Simulation summary

PET-OMat-S (machine-learned potential) predicts that TiPdNiGa in F-43m has a shear modulus (Hill average) of 22.46 GPa, a Young's modulus (Hill average) of 64.31 GPa, an elastic constant C11 of 159.3 GPa, an elastic constant C12 of 154.7 GPa, an elastic constant C44 of 64.33 GPa and a Poisson's ratio (Hill average) of 0.431.

DFT (PBEsol) predicts that MgLi2SiS4 in P1 has a density of 1.964 g/cm³, a mean distance to the nearest neighbour of 2.225 Å, a lattice constant a of 6.267 Å, a lattice constant b of 6.353 Å and a lattice constant c of 8.437 Å.